{"compound": "orthorhombic Au7Si4Y3", "space_group": "Immm", "method": "r²SCAN", "density [g/cm3]": 11.20, "energy relative to competing phases [meV/atom]": 15, "cohesion energy [eV/atom]": 4.57, "Fermi-level density of states [per eV per atom]": 0.27}
{"compound": "orthorhombic PSiY2", "space_group": "Cmcm", "method": "r²SCAN", "density [g/cm3]": 4.37, "energy relative to competing phases [meV/atom]": 20, "cohesion energy [eV/atom]": 5.45, "Fermi-level density of states [per eV per atom]": 0.29}
{"compound": "hexagonal Bi3Ni2", "space_group": "P63/mmc", "method": "r²SCAN", "density [g/cm3]": 10.97, "cohesion energy [eV/atom]": 3.20, "Fermi-level density of states [per eV per atom]": 0.37}
{"compound": "Ta3Ga2", "space_group": "P4/mbm", "method": "r²SCAN", "density [g/cm3]": 13.80, "energy relative to competing phases [meV/atom]": -41, "cohesion energy [eV/atom]": 6.27, "Fermi-level density of states [per eV per atom]": 0.29}
{"compound": "trigonal SiTe", "space_group": "P-3m1", "method": "optB86b-vdW", "density [g/cm3]": 4.64, "energy relative to competing phases [meV/atom]": 81, "Fermi-level density of states [per eV per atom]": 0.09}
{"compound": "trigonal BaBi2O6", "space_group": "P-31m", "method": "r²SCAN+rVV10", "density [g/cm3]": 6.98, "energy relative to competing phases [meV/atom]": 8, "cohesion energy [eV/atom]": 4.26}
{"compound": "tetragonal LiTe4Y3", "space_group": "I4/mmm", "method": "GGA-PBEsol", "density [g/cm3]": 5.88, "energy relative to competing phases [meV/atom]": 8, "Fermi-level density of states [per eV per atom]": 0.38}
{"compound": "orthorhombic SbSe4Y5", "space_group": "Immm", "method": "r²SCAN+rVV10", "density [g/cm3]": 5.90, "energy relative to competing phases [meV/atom]": 11, "cohesion energy [eV/atom]": 5.44, "Fermi-level density of states [per eV per atom]": 0.47}
{"compound": "tetragonal B2V3", "space_group": "P4/mbm", "method": "r²SCAN", "density [g/cm3]": 5.93, "energy relative to competing phases [meV/atom]": -61, "cohesion energy [eV/atom]": 6.08, "Fermi-level density of states [per eV per atom]": 0.31, "experimental value": "density = 5.75 g/cm³ (tetragonal, theoretical density)"}
{"compound": "trigonal Ca2O3V", "space_group": "P-3m1", "method": "r²SCAN+U", "density [g/cm3]": 4.03, "energy relative to competing phases [meV/atom]": 27}
{"compound": "W2O3I4", "space_group": "C2/m", "method": "r²SCAN+rVV10", "density [g/cm3]": 6.61, "energy relative to competing phases [meV/atom]": 9, "cohesion energy [eV/atom]": 4.59, "Fermi-level density of states [per eV per atom]": 0.27}
{"compound": "Cu2S", "space_group": "P43212", "method": "r²SCAN", "density [g/cm3]": 6.05, "energy relative to competing phases [meV/atom]": 25, "cohesion energy [eV/atom]": 3.78, "experimental value": "density = 5.93 g/cm³ (tetragonal, quenched high-pressure form, specific gravity); Cu2S (phase not stated): cohesive energy = 3.55 eV per atom (heats of formation)"}
{"compound": "K2TeOF4", "space_group": "Cmcm", "method": "r²SCAN+rVV10", "density [g/cm3]": 3.68, "energy relative to competing phases [meV/atom]": 10, "cohesion energy [eV/atom]": 3.83}
{"compound": "orthorhombic Rh3Te2", "space_group": "Cmcm", "method": "vdW-DF3-opt2", "density [g/cm3]": 10.35, "energy relative to competing phases [meV/atom]": 44, "Fermi-level density of states [per eV per atom]": 0.69}
{"compound": "rhombohedral Ag3Mg3Sc2", "space_group": "R3m", "method": "r²SCAN", "density [g/cm3]": 5.16, "energy relative to competing phases [meV/atom]": 3, "cohesion energy [eV/atom]": 2.93, "Fermi-level density of states [per eV per atom]": 0.67}
{"compound": "K2MnCr2S6", "space_group": "C2/m", "method": "r²SCAN", "density [g/cm3]": 3.01, "energy relative to competing phases [meV/atom]": 3, "cohesion energy [eV/atom]": 3.86}
{"compound": "Ag3SbSe2S2", "space_group": "C2", "method": "r²SCAN+rVV10", "density [g/cm3]": 5.69, "energy relative to competing phases [meV/atom]": 44, "cohesion energy [eV/atom]": 3.11}
{"compound": "tetragonal CdMgS2", "space_group": "P-4m2", "method": "r²SCAN", "density [g/cm3]": 3.48, "energy relative to competing phases [meV/atom]": 17, "cohesion energy [eV/atom]": 3.40}
{"compound": "triclinic Ga2Mg2S3Se2", "space_group": "P1", "method": "r²SCAN", "density [g/cm3]": 3.45, "energy relative to competing phases [meV/atom]": 61, "cohesion energy [eV/atom]": 3.68}
{"compound": "antiperovskite CInNd3", "method": "r²SCAN+rVV10", "density [g/cm3]": 6.96, "energy relative to competing phases [meV/atom]": -34, "Fermi-level density of states [per eV per atom]": 0.30}
{"compound": "V2O5", "space_group": "Pnma", "method": "r²SCAN+rVV10", "density [g/cm3]": 3.49, "cohesion energy [eV/atom]": 5.91, "experimental value": "V2O5 (Pmmn): cohesive energy = 5.68 eV per atom (atomization enthalpy at 298 K, from measured heats, thermochemical cycle); V2O5 (α, Pmmn): density = 3.4 g/cm³"}
{"compound": "Be2Sn2As3P", "space_group": "C2", "method": "r²SCAN", "density [g/cm3]": 4.90, "energy relative to competing phases [meV/atom]": 3, "cohesion energy [eV/atom]": 3.51}
{"compound": "CaNb4O6", "space_group": "P4/mmm", "method": "r²SCAN", "density [g/cm3]": 6.07, "energy relative to competing phases [meV/atom]": 94, "cohesion energy [eV/atom]": 6.65, "Fermi-level density of states [per eV per atom]": 0.20}
{"compound": "orthorhombic C2KNdO6", "space_group": "Pmn21", "method": "r²SCAN+rVV10", "density [g/cm3]": 3.80, "energy relative to competing phases [meV/atom]": -36}
{"compound": "tetragonal O4Ti3", "space_group": "I4/mmm", "method": "r²SCAN", "density [g/cm3]": 4.94, "energy relative to competing phases [meV/atom]": 39, "Fermi-level density of states [per eV per atom]": 0.30}
{"compound": "orthorhombic GaKTe", "space_group": "Imma", "method": "r²SCAN", "density [g/cm3]": 3.98, "cohesion energy [eV/atom]": 2.70, "Fermi-level density of states [per eV per atom]": 0.022}
{"compound": "rhombohedral Hf4N3", "space_group": "R-3m", "method": "r²SCAN", "density [g/cm3]": 13.58, "energy relative to competing phases [meV/atom]": 6, "cohesion energy [eV/atom]": 7.44, "Fermi-level density of states [per eV per atom]": 0.30}
{"compound": "Ni8Ge", "space_group": "I4/mmm", "method": "r²SCAN+rVV10", "density [g/cm3]": 9.39, "energy relative to competing phases [meV/atom]": 35, "cohesion energy [eV/atom]": 4.90, "Fermi-level density of states [per eV per atom]": 0.90}
{"compound": "orthorhombic CrCuS4Sn", "space_group": "Imma", "method": "r²SCAN", "density [g/cm3]": 4.55, "energy relative to competing phases [meV/atom]": -33, "cohesion energy [eV/atom]": 3.93, "experimental value": "CrCuS4Sn (spinel, Fd-3m): density = 4.587 g/cm³ (X-ray density)"}
{"compound": "NdPtI", "space_group": "P-3m1", "method": "r²SCAN+rVV10", "density [g/cm3]": 8.25, "energy relative to competing phases [meV/atom]": 26}
{"compound": "B2 AuSc", "method": "r²SCAN+rVV10", "density [g/cm3]": 10.49, "energy relative to competing phases [meV/atom]": -53, "cohesion energy [eV/atom]": 4.83, "Fermi-level density of states [per eV per atom]": 0.58}
{"compound": "tetragonal Fe5Pd4", "space_group": "I4/mmm", "method": "r²SCAN", "density [g/cm3]": 9.57, "energy relative to competing phases [meV/atom]": 44, "cohesion energy [eV/atom]": 4.48, "Fermi-level density of states [per eV per atom]": 0.72}